Calculated properties

crystal  space group  system  theory  remark  result
orthorhombic intermetallic CoPtNi$_2$  Pmmm, no. 47  -  DFT (PBEsol)  -  total magnetic moment per atom 0.85 μB per atom
monoclinic In$_3$GaAs$_2$Sb$_2$  Cm, no. 8  -  DFT (PBEsol)  -  atomic volume 29.8 Å3/atom
AgCu2In  P4/mmm  -  WC  doubtful  mean Fermi speed 11.44 10⁵ m/s
monoclinic ordered Ba$_{0.5}$Sr$_{0.5}$Si$_2$  P2/m, no. 10  (010) biaxial strain, ε$_∥$ = +1.5%, ε$_⊥$ = 0  DFT (PBEsol)  -  average nearest-neighbor distance ⟨d$_{NN}$⟩ 2.690 Å; shortest Ba–neighbor distance in the first coordination shell 3.240 Å; first-shell Ba bond distance (max.) 3.280 Å